With r2SCAN, we obtain for Sr2VO3(PO4) (Cm, no. 8) an E_form of -2.99 eV/atom.